According to r2SCAN+rVV10, a surface W atom (bonded to 10 W, and to 2 C of the adsorbate; level with the adsorbate-free surface's top heavy atom) beside intact adsorbed W(CO)6 on adsorbate-free W (110) facet (adsorbate coverage of 0.88 per nm²) (remark: partly dissociated, with a bond stretched by over 18%; at best metastable, as a reacted form is lower) has a d_min(W–W) of 2.67 Å, a maximum bond distance r_max(W–W) of 3.33 Å, a minimum W–C bond distance to the adsorbed species of 2.05 Å and a longest W–C(ads) bond length of 2.65 Å.